DFT (r2SCAN) run on Ti₄P₃S (P6₃/mmc) finished: formation energy per atom = -1.36 eV per atom
Boltzmann equation in PET-MAD, on a structure that the potential relaxed and DFT didn't run on AlSBr (P2₁3), temperature: 300 finished: MLIP-BTE fraction of phonon thermal conductivity arising from intermode tunneling at 300 K = 34.00 %, fractional four-phonon scattering rate Γ_4/Γ_tot of heat-carrying phonons at 300 K from the Boltzmann transport equation (BTE) using an ML interatomic potential = 13.0 %, κ-weighted median phonon MFP (MLIP, BTE, 300 K) = 11.2 nm, BTE-calculated a-axis lattice thermal conductivity κ_L at T = 300 K using a machine learning potential (MLP) = 0.44 W m⁻¹ K⁻¹, BTE-calculated LTC along the b axis at 300 K using a machine-learning force field (MLFF) = 0.44 W m⁻¹ K⁻¹, c-axis lattice thermal conductivity at 300 K from the Boltzmann transport equation with a machine-learned potential = 0.44 W m⁻¹ K⁻¹
DFT (r2SCAN) run on marcasite-type OsP₂ finished: highest zone-centre vibrational wavenumber excluding the longitudinal-optical (LO) shift = 538 cm⁻¹, fraction of the total IR intensity in the strongest line = 38 %, maximum IR mode intensity = 972 km/mol per formula unit, ΣI_IR/V (all modes) = 56.94 km/mol per Å³, frequency ω of the phonon with the highest infrared intensity = 255 cm⁻¹
Boltzmann equation in PET-MAD, on a structure that the potential relaxed and DFT didn't run on Ga₄BaTe₇ (Pmn2₁), temperature: 300 finished: directionally averaged lattice contribution to the thermal conductivity at 300 K (MLFF + BTE) = 0.52 W m⁻¹ K⁻¹, phonon thermal conductivity in the direction of highest conductivity at 300 K from Boltzmann transport calculations with an ML potential = 0.63 W m⁻¹ K⁻¹, lowest principal lattice thermal conductivity (LTC) at 300 K from a phonon BTE calculation with a machine learning potential (MLP) = 0.36 W m⁻¹ K⁻¹, max-to-min anisotropy ratio of the phonon thermal conductivity at 300 K from BTE calculations with a machine-learned force field = 1.77, mean phonon thermal conductivity κ_ph at 300 K for isotopically pure material (Boltzmann transport, machine-learned force field) = 0.53 W m⁻¹ K⁻¹, average phonon broadening relative to mode frequency at 300 K from the BTE with a machine-learning force field = 2.45 %
r2SCAN+rVV10 run on Lu₂TeS₂ (Immm), temperature: 300 finished: lattice thermal conductivity along the most conductive direction at 300 K (BTE, r2SCAN) = 5.69 W m⁻¹ K⁻¹, isotope-pure κ_ph at T = 300 K, averaged over directions (BTE, r2SCAN) = 4.74 W m⁻¹ K⁻¹, four-phonon contribution to the total scattering rate of heat-carrying phonons at 300 K (dispersion-corrected r2SCAN) = 25 %, phonon mean-free-path at a normalised accumulated thermal conductivity of 0.5 at 300 K (Peierls–Boltzmann equation, r²SCAN) = 24.1 nm, a-axis lattice thermal conductivity at 300 K (r2SCAN, phonon BTE) = 5.69 W m⁻¹ K⁻¹, component of the lattice thermal conductivity tensor along b at 300 K (DFT-r2SCAN, BTE) = 5.14 W m⁻¹ K⁻¹
G0W0@r2SCAN run on Sc3HfN4 (Cmmm), start: r²SCAN finished: inelastic lifetime τ of 2 eV electrons in the G0W0 approximation = 6.6 fs, G₀W₀ IMFP for 2 eV electrons = 5.3 nm, G₀W₀ IMFP for 5 eV electrons = 0.8 nm
AMSET without the carriers' screening of phonons (r2SCAN's bands fitted to HSE06's, with spin-orbit coupling) run on BiScGe2Te6 (R3), temperature: 600, bands: hse06, carriers: electrons, doping: 19 finished: n-type carrier mobility at 600 K computed with AMSET = 13 cm²/(V s), electron drift mobility along the second-best axis at T = 600 K from AMSET = 19 cm²/(V s), polar optical phonon (POP) fraction of intrinsic electron scattering at 600 K = 92 %, 1/τ_POP (electrons, pure crystal, 600 K) = 128.3 per ps, μ_e (n = 10¹⁹ cm⁻³, 600 K, AMSET) = 11 cm²/(V s), σ (AMSET, n_e = 10¹⁹ cm⁻³, T = 600 K) = 18 S/cm
DFT (PBEsol) run on Be₁₀O₇N₂ (P3m1), temperature: 300, grain: 20 finished: phonon thermal conductivity κ_ph in the best heat-conducting direction at 300 K (Boltzmann transport, PBEsol functional) = 165.21 W m⁻¹ K⁻¹, PBEsol-BTE mean phonon thermal conductivity at 300 K neglecting phonon-isotope scattering = 135.38 W m⁻¹ K⁻¹, relative contribution of four-phonon processes to the scattering of heat-carrying modes at 300 K, from the Boltzmann transport equation with the PBEsol functional = 4.2 %, phonon mean free path at 50% cumulative lattice thermal conductivity at 300 K (BTE, PBEsol) = 56.2 nm, PBEsol lattice thermal conductivity κ_a at T = 300 K from the Peierls–Boltzmann equation = 165.21 W m⁻¹ K⁻¹, b-axis lattice thermal conductivity κ_lat at 300 K (PBEsol, phonon BTE) = 165.21 W m⁻¹ K⁻¹